| Crystal | Functional | Remark | Bond dissociation energy (BDE) at 0 K [eV] |
|---|---|---|---|
| splitting of CrBr(g) into atomic chromium and atomic bromine | CCSD(T)//ωB97X-D3(BJ) | not checked against measurements; includes a large, rough spin-orbit shift | 3.31 |
| reaction MoClBr3(g) → MoClBr2(g) + Br(g) | B2GP-PLYP-D3(BJ)//ωB97X-D3(BJ) | not checked against measurements | 3.03 |